1. gas-phase electron-impact dissociative ionization e + SiH2(PH3) → SiH(PH3)⁺ + H + 2e: r²SCAN-D4//ωB97X-D3(BJ) (remark: not checked against measurements) thermochemical threshold energy at 0 K 10.25 eV
2. gas-phase electron-impact dissociative ionization e + AsI3 → AsI2⁺ + I + 2e: ωB97M-V//ωB97X-D3(BJ) (remark: not checked against measurements) thermochemical threshold energy at 0 K 9.88 eV
3. gas-phase dissociative ionization e⁻ + TiCpCl2 → TiCl2 + Cp⁺ + 2 e⁻: PBE0-D3(BJ)//ωB97X-D3(BJ) (remark: not checked against measurements) thermochemical threshold energy at 0 K 12.25 eV
4. the gas-phase dissociative electron attachment e⁻ + RuCp2 → RuCp⁻ + Cp: ωB97M-V//ωB97X-D3(BJ) (remark: not checked against measurements; a ground state's spin is unsure) thermochemical threshold energy at 0 K 5.37 eV